r2SCAN ΔSCF on r2SCAN+rVV10 geometries run on Ir(111), with a quarter layer of O in fcc hollows (2×2), surface Ir atom (bonded to 9 Ir, and to O of the adsorbate; 1.2 Å below the adsorbate-free surface's top heavy atom) beside intact adsorbed EtCOOH, coverage 0.98 per nm² (remark: its lab check passed, but had no case like this; at best metastable, as a reacted form is lower) finished: Ir 4f7/2 core-level binding energy relative to E_F (calibrated against one experimental peak) = 60.54 eV, Ir 4f7/2 core-level shift with respect to the substrate line = -0.27 eV, Ir 4f7/2 BE shift from the substrate line (initial-state part only) = -0.31 eV, relaxation contribution to the Ir 4f7/2 chemical shift with respect to the substrate peak = 0.04 eV